A Zn atom (bonded to 4 O; 3.56 Å from the defect) at an O vacancy holding one H (charge -1; as H on metal; the missing O was bonded to 2 In and 1 Ga; nearest metals In at 1.9 Å, Ga at 1.9 Å, In at 2.4 Å, Zn at 2.6 Å and Zn at 3.3 Å) in amorphous multicomponent oxide with In, Ga and Zn cations in a mole ratio of 2:1:3 was studied in LAK on r2SCAN geometries (remark: such values missed their lab check; a learned potential made the glass; it may ionize in a larger cell; metals trap two of the electrons, and in HSE06 such forms are almost never as stable as charge +1; the sign means little, as η is near 1), where its nuclear quadrupole coupling constant C_Q of ⁶⁷Zn equals 13.1 MHz. Within HSE06 on r2SCAN geometries, a Zn atom (bonded to 4 O; 2.72 Å from the defect) at an O vacancy with one H 3.6 Å away (charge -1; as H on metal; the missing O was bonded to 1 In and 3 Zn; the metals nearest to the vacant site are In at 2.0 Å, Zn at 2.1 Å, In at 2.4 Å, In at 2.6 Å and Zn at 3.1 Å) in a-InZnO (In:Zn = 1:1) (remark: such values missed their lab check; a learned potential made the glass; it may ionize in a larger cell; metals trap two of the electrons, and in HSE06 such forms are almost never as stable as charge +1) is found to have a nuclear quadrupole coupling constant C_Q of ⁶⁷Zn of 18.8 MHz.